cadmium manganite (CdMn2O4) (space group I41/a) by LAK (remark: not the ground state; doubtful: it includes the strain energy of another functional's geometry) → E_form -1.98 eV atom⁻¹
AsBiMnTi (space group P3m1) by PBE+rVV10L → calculated band-gap energy 0.00 eV
AuGaSSe (space group Cm) by r2SCAN+D3(BJ) → average vF 2.868 10⁵ m/s
ordered In0.5GaAl0.5S3 (space group R3) by MACE-MPA-0 (machine-learned potential) → elastic stiffness coefficient c44 16.36 GPa, νH 0.375, polycrystalline P-wave velocity 5.260 km/s, transverse elastic wave velocity in the polycrystal 2.350 km/s, θD from elastic constants 293.8 K
AgNaS (space group Pnma) by SevenNet-0 (machine-learned potential) → V/N 23.8 Å³ per atom
Si2CGe (space group R3m), +3% uniaxial strain along [0001], other dimensions held by GFN1-xTB (tight binding) → DOS(EF) 0.141 states/eV per atom, elastic strain energy 11.53 meV atom⁻¹, uniaxial tensile stress (negative in compression) 7.144 GPa
Nb3Cr2N5 (space group C2/m), +3.6% biaxial strain in the (100) plane by GGA-PBE → V/N 10.5 Å³ per atom
MgO8Ta2Ti (space group P2) by r²SCAN → calculated lowest direct bandgap 3.227 eV
Sn3Si (space group P3m1), -1.5% uniaxial strain along [0001] by LDA → electronic density of states near the Fermi level (within about 0.2 eV) 0.098 states/eV per atom
ordered Ga0.4Al0.6As0.8Sb0.2 (space group R3m), +1.2% biaxial strain in the (10-10) plane by GFN1-xTB (tight binding) → V/N 23.7 Å³ per atom
CoCu (space group R-3m) by rev-vdW-DF2 → electronic density of states near the Fermi level (within about 0.2 eV) 1.004 states/eV per atom, average vF 3.350 10⁵ m/s, spin polarisation near the Fermi level -65.47 %, largest atomic spin magnetic moment 1.528 Bohr magnetons
CGePbSn (space group Pmm2) by GGA-PBE → crystallographic density Dx 6.980 g/cm^3, mean nearest-neighbour (NN) spacing 2.388 Å, cell parameter a 3.638 Å, b-axis length 4.294 Å, unit-cell parameter c 6.253 Å, ⟨dNN⟩ (Pb site, 2-fold coordination) 2.445 Å
B2Co2La (space group I4/mmm) by GGA-PBEsol → electronic density of states near the Fermi level (within about 0.2 eV) 0.437 states/eV per atom
TaSbSe5 (space group I4mm) by GGA-PBE → electronic density of states near the Fermi level (within about 0.2 eV) 0.433 states/eV per atom
ordered GaP0.2As0.4Sb0.4 (space group R3m) by PET-OMat-S (machine-learned potential) → E_form -0.23 eV atom⁻¹
ordered BaZr0.5Ti0.5O3 (space group Fm-3m) by GGA-PBEsol (remark: doubtful) → static relative permittivity 101.9